r2SCAN predicts that V substituting for Ga in rhombohedral LaGaO3 (space group R-3c) (1 in 8) has a net spin moment of the cell of 2 μB and a largest spin moment on one atom of 1.592 μB.

HSEsol predicts that CuNiSc (space group Cmcm) has a density of states within about 0.2 eV of the Fermi level of 0.479 states/eV per atom.

HSE06 predicts that ordered ZnSnP1.5Sb0.5 (space group P1) has a computed band gap of 1.1 eV.

HSE06 predicts that the (110) surface of Y3CTe (space group Cmcm) (14.6 Å film) has a computed band gap of 0.0 eV.

HSE06 gives a two-dimensional crystal of MnAsSe4 (space group C2/m) (1 layer) (remark: doubtful: it includes the strain energy of another functional's geometry) a formation energy of -0.2 eV per atom.

PBEsol predicts that the (001) surface of FeTeO3F (space group P2_1/c) (6.2 Å film) (remark: not the ground state) has a largest spin moment on one atom of 3.644 μB.

PBEsol gives CoRuY2Si2 (space group P-4m2) a lattice constant a of 4.015 Å and a lattice constant c of 6.600 Å.

PBEsol predicts that a (010) film of Pd8AgZn2 (about 10 Å thick (on the ordered crystal's own axes), with Ni for the outermost Pd) has a magnetic moment of 0.1 μB per atom.